intermetallic Pt$_{2}$NiAg, (11$\bar{2}$0) surface slab, ca. 8 Å thick, outermost silver exchanged for copper by DFT-PBEsol → magnetic moment 0.4 μB per atom
tetragonal CaMnFeGe$_{2}$ (calcium manganese iron germanide) [I$\bar{4}$m2] by r2SCAN+SOC → magnetic moment 0.8 μB per atom
orthorhombic V$_{5}$Mn$_{6}$Si (vanadium manganese silicide) [Cmmm], (010) facet, 6.0 Å thin film by DFT (r2SCAN) (remark: doubtful) → magnetic moment 0.5 μB per atom
cubic CrAsTe [P2$_{1}$3], (001) facet, 9.4 Å thin film by DFT-PBEsol → magnetic moment 1.0 μB per atom